Calculated properties

[PET-OMat-S (machine-learned potential)] cubic CsBa (Pm-3m, #221): energy of mixing from Ba and Cs in the Im-3m structure = 213.0 meV/atom